Calculated properties

At the GGA-PBE level, a Fe atom occupying a Co lattice site (Fe_Co) in AlCoIr₂ [No. 164] (1 out of 8) shows an average DOS within approximately ±0.4 eV of the Fermi level of 0.833 states/eV per atom, a spin polarisation near the Fermi level of 2.11 %, a net magnetic moment of the simulation cell (spin only) of 1.05 μB and a maximum atom-resolved spin moment of 2.839 μB.